DFT results

LaCrOS$_2$ (space group Pnma, no. 62) by r2SCAN => average on-site force constant of La 160 N/m, average on-site force constant of Cr 208 N/m, average on-site force constant of O 169 N/m, average on-site force constant of S 120 N/m
Sr2NCl (space group R-3m) by r2SCAN => average on-site force constant of Sr 101 N/m, average on-site force constant of N 91 N/m, average on-site force constant of Cl 44 N/m
Sr$_5$SnSe$_6$ (space group C2/m, no. 12) by r²SCAN+rVV10 => average on-site force constant of Sr 77 N/m, average on-site force constant of Sn 44 N/m, average on-site force constant of Se 71 N/m
SrLaCrO$_4$ (space group I4mm, no. 107) by r²SCAN+U => average on-site force constant of Sr 130 N/m, average on-site force constant of La 183 N/m, average on-site force constant of Cr 393 N/m, average on-site force constant of O 167 N/m
Sr$_4$Ru$_4$O$_{11}$ (space group P1, no. 1) by r2SCAN => average on-site force constant of Sr 98 N/m, average on-site force constant of Ru 377 N/m, average on-site force constant of O 158 N/m
La7Ni3 (space group P63mc) by r2SCAN => average on-site force constant of La 49 N/m, average on-site force constant of Ni 35 N/m
FeIrBr6 (space group P-31c) by r²SCAN+U+rVV10 => average on-site force constant of Fe 111 N/m, average on-site force constant of Ir 308 N/m, average on-site force constant of Br 98 N/m
Ca$_4$IrO$_6$ (space group R-3c, no. 167) by r2SCAN => average on-site force constant of Ca 123 N/m, average on-site force constant of Ir 649 N/m, average on-site force constant of O 159 N/m
TaW$_7$ (space group Im-3m, no. 229) by r2SCAN => average on-site force constant of Ta 329 N/m, average on-site force constant of W 305 N/m
Ag$_2$HgSiSe$_2$S$_2$ (space group Fmm2, no. 42) by r2SCAN => average on-site force constant of Ag 47 N/m, average on-site force constant of Hg 58 N/m, average on-site force constant of Si 245 N/m, average on-site force constant of Se 129 N/m, average on-site force constant of S 139 N/m
rubidium dysprosium sulfate (space group Pnna, no. 52) by r2SCAN => average on-site force constant of Rb 32 N/m, average on-site force constant of Dy 215 N/m, average on-site force constant of S 1242 N/m, average on-site force constant of O 365 N/m
Sr2NH (space group R-3m) by r2SCAN => average on-site force constant of Sr 100 N/m, average on-site force constant of N 97 N/m, average on-site force constant of H 23 N/m